Calculated properties

According to r²SCAN, Y3IrPt2Sn3 [P-62m, #189] has an electrical resistivity at 300 K of 21.0 μΩ cm.